## Li2La2PbSi2 in Cmc2_1, orthorhombic
DFT (PBEsol) results
volume: 22.5 Å³/atom